## rhodium tetrafluoride [Fdd2]
r²SCAN results
net moment: 0.20 μB per atom

## LiLa2MoO6 [P21/c]
r²SCAN+U results
net moment: 0.10 μB per atom